DFT results

When Ga3BN4 (Cm) is calculated with HSE06, the assured hole DOS mass m_dh calculated with the HSE06 hybrid functional is 1.07 mₑ.
We ran HSE06 on calcium nitride (Ca3N2) (P-3m1) and found that its assured hole DOS mass m_dh calculated with the HSE06 hybrid functional is 5.22 mₑ.